First-principles data

r²SCAN+D3(BJ) gives Cl substituting for Se (site 6 of 7) in Ta2W2Se7Te (P1) (1 in 14) a substitution energy of -0.57 eV.
DFT-PBE gives Cl substituting for O (site 1 of 5) in Y2GeSiO7 (Cm) (1 in 21) a substitution energy of 3.79 eV.
DFT-PBEsol predicts that Al substituting for Si in Ge2SiN4 (Imma) (1 in 4) has a substitution energy of 1.23 eV.
revTPSS gives Pb(Al) in GaAlO3 (R-3) (1/8 substitution) (remark: doubtful: it includes the strain energy of another functional's geometry) a substitution energy of 8.08 eV.
DFT (LDA) predicts that Te(Se) in beta-Ag2Se (1/8 substitution) (remark: doubtful: it includes the strain energy of another functional's geometry) has a substitution energy of 0.20 eV.
DFT (LDA) gives As(Te) in PtMoSe3Te (P3m1) (1/4 substitution) (remark: doubtful: it includes the strain energy of another functional's geometry) a substitution energy of 0.26 eV.
SevenNet-0 (machine-learned potential) gives Fe(Nb) in NbSSe (P-3m1) (1/8 substitution) (remark: doubtful: it includes the strain energy of another functional's geometry) a substitution energy of 2.24 eV.
PBE+D3(BJ) gives Te substituting for Se in In2SeS (R3m) (1 in 7) a substitution energy of 0.57 eV.
DFT-PBEsol predicts that Ta substituting for Sc in ScNi2 (Fd-3m) (1 in 8) has a substitution energy of 1.11 eV.
PET-OMat-S (machine-learned potential) predicts that As(S) (4-fold site) in CuCrS2 (R3m) (1/14 substitution) has a substitution energy of 1.59 eV.
PET-OMAD-S (machine-learned potential) predicts that Mg(Ti) in ordered Zr0.5Ti0.5C (R-3m) (1/7 substitution) has a substitution energy of 4.33 eV.
PET-MAD-S 1.6 (machine-learned potential) gives Bi(Si) (next to 3 Ni and 6 Pd) in Pd3Ni3GeSi2 (P3) (1/6 substitution) a substitution energy of 2.53 eV.
PW91 predicts that Ga(Sn) (next to 1 Si and 3 Sn) in ordered Sn0.5Ge0.25Si0.25 (R3m) (1/14 substitution) (remark: doubtful: it includes the strain energy of another functional's geometry) has a substitution energy of -0.37 eV.
DFT-PBEsol predicts that Zn substituting for Ag (site 2 of 2) in K2Ag2SiGeO6 (C2) (1 in 6) has a substitution energy of -0.53 eV.
PBE+D3(BJ) gives C(As) (next to 3 Mg and 1 Sn) in MgSnAs2 (R3m) (1/14 substitution) (remark: doubtful: it includes the strain energy of another functional's geometry) a substitution energy of 2.53 eV.
DFT-PBE gives Sn(Nb) in ordered Ta0.5Nb0.5P2 (Cm) (1/6 substitution) (remark: doubtful: it includes the strain energy of another functional's geometry) a substitution energy of 4.44 eV.
DFT-PBEsol gives Sb substituting for Si (site 5 of 5) in CSi5 (P-6m2) (1 in 30) a substitution energy of 1.36 eV.
SCAN predicts that Sn substituting for P (site 1 of 2) in Ga2AlN2P (Cm) (1 in 6) (remark: doubtful: it includes the strain energy of another functional's geometry) has a substitution energy of 3.34 eV.
PET-OMAD-S (machine-learned potential) predicts that Al(Mg) in ordered Mg2Sn0.5Si0.5O4 (F-43m) (1/8 substitution) has a substitution energy of 0.72 eV.
DFT-PBEsol predicts that Sb(Ru) in cubic RuTe2 (1/8 substitution) has a substitution energy of 2.57 eV.
DFT-r2SCAN gives a vanadium atom occupying a hafnium lattice site in rock salt HfC (1/16 substitution) (remark: doubtful) a substitution energy of 2.06 eV.
DFT (LDA) gives As(N) (site 3 of 3) in Ti3CN2 (P-1) (1/12 substitution) (remark: doubtful: it includes the strain energy of another functional's geometry) a substitution energy of 5.93 eV.
revPBE gives Ca(Cs) in CsCdF3 (R-3m) (1 in every 8, with +3% equibiaxial strain parallel to (111) in the ordered crystal's frame) (remark: doubtful: it includes the strain energy of another functional's geometry) a substitution energy of -0.18 eV.
AM05 gives Au(Zn) in Mg2ZnO3 (P2/m) (1/8 substitution) (remark: doubtful: it includes the strain energy of another functional's geometry) a substitution energy of 4.94 eV.
rev-vdW-DF2 gives Cl(S) (site 1 of 4) in TaMo3S8 (P-6m2) (1/24 substitution) (remark: doubtful: it includes the strain energy of another functional's geometry) a substitution energy of -0.50 eV.
DFT-PBE predicts that Bi(Sb) in ordered AlAs0.75Sb0.25 (Pmm2) (1/4 substitution) has a substitution energy of 0.60 eV.
PET-OMat-S (machine-learned potential) predicts that Bi(Ta) in TaNbVN3 (R3) (1/4 substitution) has a substitution energy of 6.88 eV.
DFT-PBEsol predicts that Ni substituting for Ti in tetragonal SrTiO3 (I4/mcm) (1 in 8) has a substitution energy of 8.10 eV.
PET-OMat-S (machine-learned potential) gives Te(Br) in SrHBr (P4/nmm) (1/16 substitution) a substitution energy of 1.83 eV.
PET-OMat-S (machine-learned potential) predicts that a vanadium atom occupying a niobium lattice site in NbSi3C4 (P3m1) (1/4 substitution) has a substitution energy of -0.41 eV.
DFT-r2SCAN predicts that S(Ge) in 2H-Si0.5Ge0.5 (1/18 substitution) (remark: doubtful: it includes the strain energy of another functional's geometry) has a substitution energy of 1.64 eV.
PBE+D3 gives As(S) (site 2 of 3) in hexagonal α-Al2S3 (1/18 substitution) (remark: doubtful: it includes the strain energy of another functional's geometry) a substitution energy of 2.74 eV.